Simulation summary

Sc4RhInGa2 (space group R-3m), (11-20) surface, 11.8 Å film | GGA-PBEsol | surface energy σ: 1.21 J m⁻²
SnInI3(11-20) surface (space group No. 148), 8.0 Å thin film | DFT-LDA | VBM depth below vacuum: 5.66 eV
Ti2Fe3Pt4 (space group C2/m), (001) surface, 7.7 Å film | PBEsol+DMFT | largest local d moment surviving at long times in the paramagnet: 2.707 Bohr magnetons | largest instantaneous d-shell moment m_inst: 2.841 Bohr magnetons
Pd2Pt7AuAg (space group Cm) | DFT-LDA (remark: doubtful: it includes the strain energy of another functional's geometry) | mixing energy relative to Pd2Au8Ag and Pd2Pt8Ag in the C2/m structure: 26.85 meV/atom
Sr3SiO5 (space group No. 140), substitutional Pb on the Sr site (10-fold site), 1 out of 12 | MACE-MPA-0 (machine-learned potential) | energy of substitution: 3.94 eV
Ti4CoCu3 (space group I4mm), (100) surface, 8.6 Å film | r²SCAN | mean density of states in a window of roughly ±0.2 eV centred on EF: 0.794 states/eV per atom
ZnPd9Cr2 (space group No. 123) | r²SCAN (remark: not the ground state) | mean density of states in a window of roughly ±0.4 eV centred on EF: 1.078 states/eV per atom | spin polarisation near the Fermi level: 35.89 % | max. atomic spin moment ms: 3.313 Bohr magnetons
CaRh2B2 (space group Fddd), (010) surface, 4.6 Å film | r²SCAN | work function Φ: 4.20 eV
Sn2Co3Se2 (space group No. 166), substitutional Pb on the Sn site (8-fold site), 1 out of 8 | r²SCAN | mean density of states in a window of roughly ±0.4 eV centred on EF: 0.483 states/eV per atom | spin polarisation near the Fermi level: -33.51 % | total spin magnetic moment of the cell: 14.2 Bohr magnetons | max. atomic spin moment ms: 1.268 Bohr magnetons
ordered Zr0.75Ti0.25N (space group No. 139) | MACE-MPA-0 (machine-learned potential) | formation energy per atom: -1.70 eV/atom
Re2SSe2Te (space group No. 2) | rVV10 | wavenumber of the lowest-lying optical phonon at the Brillouin zone centre (negative if imaginary): 101.9 cm^-1
MgCaBa3(001) surface (space group No. 63), 6.2 Å thin film | HSE | work function Φ: 2.41 eV